{"formula": "gas-phase dissociation RhCp(C4H6)⁺ → RhCp⁺ + 1,3-C4H6", "case": "ligand: butadiene", "xc": "ωB97M-V//ωB97X-D3(BJ)", "remark": "not checked against measurements", "dissociation energy at 0 K [eV]": 2.84}
{"formula": "gas-phase dissociation TaCl3(NEtMe)⁺ → TaCl3 + NEtMe⁺ (rearranged)", "xc": "ωB97M-V//ωB97X-D3(BJ)", "remark": "not checked against measurements; a ground state's spin is unsure; spin-contaminated", "dissociation energy at 0 K [eV]": 2.48}
{"formula": "the gas-phase dissociation Nb(NtBu)(OH)2⁻ → Nb(NtBu)(OH)⁻ + OH", "xc": "ωB97M-V//ωB97X-D3(BJ)", "remark": "not checked against measurements; a ground state's spin is unsure", "dissociation energy at 0 K [eV]": 5.28}
{"formula": "the gas-phase dissociation MoCl4(NCMe)⁻ → MoCl3(NCMe) + Cl⁻", "case": "NCMe: acetonitrile", "xc": "ωB97M-V//ωB97X-D3(BJ)", "remark": "not checked against measurements", "dissociation energy at 0 K [eV]": 2.34}
{"formula": "gas-phase dissociation Si(O)HMe⁺ → Si(O)H⁺ (rearranged) + CH3", "xc": "ωB97M-V//ωB97X-D3(BJ)", "remark": "not checked against measurements; the ion is at best metastable", "dissociation energy at 0 K [eV]": -0.24}
{"formula": "gas-phase dissociation SnF4(thf)⁻ (in loosely held pieces) → SnF3(thf)⁻ (as loosely held pieces) + F", "case": "thf: tetrahydrofuran", "xc": "ωB97M-V//ωB97X-D3(BJ)", "remark": "not checked against measurements", "dissociation energy at 0 K [eV]": 2.78}
{"formula": "gas-phase dissociation Sn(tBu)(NMe2)2⁺ → Sn(tBu)(NMe2)⁺ + NMe2", "xc": "ωB97M-V//ωB97X-D3(BJ)", "remark": "not checked against measurements", "dissociation energy at 0 K [eV]": 2.25}
{"formula": "gas-phase dissociation Al(vinyl)Cl⁻ → Al(vinyl)⁻ + Cl", "xc": "ωB97M-V//ωB97X-D3(BJ)", "remark": "not checked against measurements", "dissociation energy at 0 K [eV]": 5.22}
{"formula": "gas-phase dissociation Si(SiMe3)F3⁺ → SiF3⁺ + SiMe3", "xc": "ωB97M-V//ωB97X-D3(BJ)", "remark": "not checked against measurements", "dissociation energy at 0 K [eV]": 3.38}
{"formula": "the gas-phase dissociation NHF2⁻ (in loosely held pieces) → NF2 + H⁻", "xc": "ωB97M-V//ωB97X-D3(BJ)", "remark": "not checked against measurements", "dissociation energy at 0 K [eV]": 4.14}
{"formula": "gas-phase dissociation Si(NMe2)2(OMe)⁺ → Si(NMe2)2⁺ + OCH3", "xc": "ωB97M-V//ωB97X-D3(BJ)", "remark": "not checked against measurements", "dissociation energy at 0 K [eV]": 5.12}
{"formula": "gas-phase dissociation P(SiH3)2⁺ (rearranged) → P(SiH3)⁺ (rearranged) + SiH3", "xc": "ωB97M-V//ωB97X-D3(BJ)", "remark": "not checked against measurements", "dissociation energy at 0 K [eV]": 3.52}
{"formula": "the gas-phase dissociation WHF4⁻ → WHF3⁻ + F", "xc": "ωB97M-V//ωB97X-D3(BJ)", "remark": "not checked against measurements; a ground state's spin is unsure", "dissociation energy at 0 K [eV]": 5.77}
{"formula": "gas-phase dissociation Nb(NtBu)Cl3⁻ → Nb(NtBu)Cl2 + Cl⁻", "xc": "ωB97M-V//ωB97X-D3(BJ)", "remark": "not checked against measurements", "dissociation energy at 0 K [eV]": 2.71}
{"formula": "the gas-phase dissociation FSO3H⁺ → OSFO2⁺ + H", "case": "parent molecule: fluorosulfonic acid", "xc": "ωB97M-V//ωB97X-D3(BJ)", "remark": "not checked against measurements", "dissociation energy at 0 K [eV]": 5.28}
{"formula": "reaction MoO(NH2)⁺(g) → MoO(g) + NH2⁺(g)", "xc": "ωB97M-V//ωB97X-D3(BJ)", "remark": "not checked against measurements", "dissociation energy at 0 K [eV]": 7.58}
{"formula": "the gas-phase dissociation CuCl2⁺ (rearranged) → CuCl + Cl⁺", "xc": "ωB97M-V//ωB97X-D3(BJ)", "remark": "not checked against measurements; the double hybrid and the other functionals disagree", "dissociation energy at 0 K [eV]": 5.07}
{"formula": "gas-phase dissociation Mg(OEt)2⁻ → Mg(OEt) + OEt⁻", "xc": "ωB97M-V//ωB97X-D3(BJ)", "remark": "not checked against measurements", "dissociation energy at 0 K [eV]": 2.76}
{"formula": "the gas-phase dissociation BHBr⁺ → BH + Br⁺", "xc": "ωB97M-V//ωB97X-D3(BJ)", "remark": "not checked against measurements", "dissociation energy at 0 K [eV]": 7.88}
{"formula": "gas-phase dissociation GaMe(O2CH)⁺ → Ga(O2CH) + CH3⁺", "xc": "ωB97M-V//ωB97X-D3(BJ)", "remark": "not checked against measurements", "dissociation energy at 0 K [eV]": 4.08}
{"formula": "gas-phase dissociation CHF2OCH3⁻ (in loosely held pieces) → CH3OCHF⁻ (rearranged) + F", "case": "parent molecule: difluoromethyl methyl ether", "xc": "ωB97M-V//ωB97X-D3(BJ)", "remark": "not checked against measurements; the ion is at best metastable", "dissociation energy at 0 K [eV]": 2.29}
{"formula": "gas-phase dissociation AlCl(OiPr)⁻ → AlCl⁻ + OiPr", "xc": "ωB97M-V//ωB97X-D3(BJ)", "remark": "not checked against measurements", "dissociation energy at 0 K [eV]": 4.74}
{"formula": "reaction GaH(NH2)⁺(g) → GaH(g) + NH2⁺(g)", "xc": "ωB97M-V//ωB97X-D3(BJ)", "remark": "not checked against measurements", "dissociation energy at 0 K [eV]": 6.47}
{"formula": "reaction SiFClI⁺(g) → SiFI⁺(g) + Cl(g)", "xc": "ωB97M-V//ωB97X-D3(BJ)", "remark": "not checked against measurements", "dissociation energy at 0 K [eV]": 4.45}